Computed values

We ran DFT (LDA) on trigonal Al₃AsSb₂ (P3m1) and found that its hole mass (harmonic mean over directions) is 0.175 m_e.